At the PBEsol level, the (100) surface of Nb2CN (Imm2) (7.6 Å film) shows a surface energy per unit area of 3.34 J/m². At the PBEsol+D3 level, B4 MgSe (remark: doubtful: it includes the strain energy of another functional's geometry) shows a formation energy per atom of -1.22 eV atom⁻¹. In the lab, MgSe (phase not stated) shows a formation enthalpy of -65.2 kcal/mol (298 K). At the PBEsol level, a neutral Ta-on-Al antisite in Sc2Ta2Al3 (Cmmm) (28-atom cell) shows a mean density of states in a window of roughly ±0.4 eV centred on E_F of 0.667 states/eV per atom. At the PBE level, tetragonal Pb2S3SeSn2 (P4/mmm) (remark: doubtful) shows an isotropic shear modulus μ (Hill approximation) of 29.14 GPa, a VRH-averaged elastic modulus E of 73.71 GPa, a Poisson's ratio ν_H in the Hill approximation of 0.265, an isotropic aggregate V_P of 3.768 km s⁻¹, a v_t (polycrystal) of 2.132 km s⁻¹ and a Θ_D (elastic) of 236.0 K. At the HSE06@PBE level, the (11-20) surface of MgZnTe2 (P3m1) (8.9 Å film) shows a calculated min. direct gap of 2.974 eV. At the r2SCAN level, Pb (Fm-3m) (remark: doubtful) shows a mean density of states in a window of roughly ±0.4 eV centred on E_F of 0.550 states/eV per atom. At the r2SCAN level, the neutral Ge vacancy (VGe) in cubic Ca2Ge (Fm-3m) (supercell of 48 atoms) (remark: doubtful: the moment doesn't fit the electron count, so bands are partly filled on this k-mesh) shows a total magnetization of the cell of 1.25 μ_B and a maximum atom-resolved spin moment of 0.015 μ_B. At the PET-MAD-S 1.6 (machine-learned potential) level, As on the S site (AsS) in hexagonal MoS2Se2Ta (P-6m2) (1/8 substitution) (remark: doubtful: it includes the strain energy of another functional's geometry) shows a substitution energy of 2.19 eV. According to SCAN, monoclinic Co2Os (C2/c) (remark: doubtful: it includes the strain energy of another functional's geometry) has a ΔE_mix vs. P63/mmc Os and P63/mmc Co of 217.9 meV per atom. At the WC level, a neutral Si-on-Mo antisite in WMoSi4 (P4/mmm) (24-atom cell, from the pure elements) (remark: doubtful: it includes the strain energy of another functional's geometry) shows a ΔE_f of 5.29 eV. According to PBEsol, the orthorhombic As2Ga5Sb3 (100) surface (Imm2) (film 4.2 angstroms in thickness) has a surface energy per unit area of 0.49 J/m². According to PBEsol, neutral C on the Si site (CSi) (3-fold site) in rhombohedral CGeSi2 (R3m) (28-atom supercell, elemental reference states) has a ΔE_f of 3.57 eV.